DFT results

quartz (silicon(IV) oxide) [P3221, trigonal], arsenic–carbon complex (As(Si)–C(O)), charge -1, atom: C with 1 O at 1.44 Å, 1 Si at 1.77 Å and 1 As at 1.79 Å, part of the defect | r²SCAN ΔSCF (remark: such values missed their lab check) | ΔEB(C 1s) relative to C_Si (q = 0): -9.74 eV | initial-state term of ΔEB(C 1s) (reference: C on the Si site, defect charge 0): -8.34 eV | final-state contribution to the C 1s core-level shift relative to C on the Si site in charge state 0: -1.40 eV
a shorted capacitor of tetragonal (P4mm) BaTiO3 (001) between RuO2-ended SrRuO3(001) electrodes, 17 cation planes thick, ending in BaO, cubic perovskite SrRuO3 strained to fit the film, abrupt single-domain model, with Ca in place of all the outermost cations at its top interface, polarized away from the top interface, at the interface that the polarization points away from | r²SCAN+rVV10 (remark: not checked against measurements) | areal density of contacts between calcium in the film and ruthenium in the electrode: 25.4 per nm² | minimum distance between Ca in the film and Ru in the electrode: 3.46 Å | mean contact distance between the film's calcium and the electrode's ruthenium atoms: 3.46 Å | areal density of contacts between calcium in the film and strontium in the electrode: 6.4 per nm² | minimum distance between Ca in the film and Sr in the electrode: 3.94 Å | mean contact distance between the film's calcium and the electrode's strontium atoms: 3.94 Å
N(CH3)2 ligand dissociation on Al/Sc-terminated Al3Sc(111) (Al(N(CH3)2)Cl* → AlCl* + N(CH3)2*) | harmonic transition-state theory on rev-vdW-DF2 (remark: this method missed its lab check on barriers) | log10 of the forward rate constant in s⁻¹ at 200 °C: 6.3 | log10 of the forward rate constant in s⁻¹ at 300 °C: 7.6 | log10 of the forward rate constant in s⁻¹ at 400 °C: 8.4 | log10 kb (s⁻¹ per site, unit coverages) at 300 °C: 10.5
a-AlOF, reaction Al(PMe3)* + PMe3(g) → Al(PMe3)2* at a top Al atom (originally bonded to 4 F and 2 O), on a reconstructed surface, cell area 1.39 nm² | rev-vdW-DF2//r²SCAN+rVV10 (remark: not checked against measurements; a state may be metastable; one site of one small amorphous model) | reaction energy of ligand uptake: 0.09 eV
SiH(NH2)3 + H2O2 → Si(OH)(NH2)3 + H2O (in water), undissociated solutes at 1 mol L⁻¹ in pure water, no explicit solvent molecules | ωB97M-V/SMD//B3LYP-D4 (remark: checked against only a few measurements) | G(products) − G(reactants) at 25 °C: -446.6 kJ mol⁻¹ | reaction electronic energy: -465.5 kJ mol⁻¹
gaseous Sc(OH)2⁻, singlet, anion of: dihydroxoscandium | r²SCAN-D4//ωB97X-D3(BJ) | ΔE_elec(triplet − singlet): 0.26 eV
SiH3N(CH3)2 adsorbed on Mo(321) | r²SCAN+rVV10//rev-vdW-DF2 (remark: the same calculation in rev-vdW-DF2 missed its lab check on binding energies; some starts fell apart, so it may be short-lived) | adsorption free energy in the harmonic approximation at 200 °C and 10 Pa: -1.94 eV | adsorption free energy in the harmonic approximation at 300 °C and 10 Pa: -1.64 eV | adsorption free energy in the harmonic approximation at 400 °C and 10 Pa: -1.35 eV
dissociation of Al(acac)Cl* into Al(acac)* and Cl* on Al/Ni-terminated NiAl(110), acac: acetylacetonate | RPBE//rev-vdW-DF2 (remark: the top lies below the separated reactants or products) | activation energy from the adsorbed reactant: 0.35 eV
gaseous SnBr3, name: tin tribromide | ωB97M-V without VV10//ωB97X-D3(BJ) | molecular dipole moment: 1.64 D
gas-phase reaction SiMe3(SiCl3) → SiMe3 + SiCl3 | CCSD(T)//PBE0-D3(BJ) | enthalpy of bond dissociation at 298 K: 347.8 kJ mol⁻¹
SiCl3CH3* dissociation into CH3* and SiCl3* on Ir(111) | RPBE//rev-vdW-DF2 (remark: only an estimate, as no saddle converged) | ETS relative to the gas-phase reactant: 1.56 eV
amorphous Ta2O5 surface bearing 4.7 OH groups per nm², reaction [C6H6N]* + Ru(tmm)(CO)3 → [C6H6N]Ru(tmm)(CO)2* + CO (Ru(tmm)(CO)3 = tricarbonyl(trimethylenemethane)ruthenium) at a full inhibitor layer of aniline (bound by aniline + OH* → C6H6N* + H2O; 3.9 per nm²), less one molecule per cell,, 1.27 nm² supercell, gas pressure 10 Pa | transition-state theory on optB88-vdW//r²SCAN+rVV10 (remark: not checked against measurements; from a constrained structure, not a true saddle; one patch of a glass that a learned potential made; the slab has a lower form; with estimated vibrations) | log10(r_net / s⁻¹) per site at 150 °C, competing reactions neglected: -20.6 | log10(r_net / s⁻¹) per site at 250 °C, competing reactions neglected: -17.0 | log10(r_net / s⁻¹) per site at 350 °C, competing reactions neglected: -14.4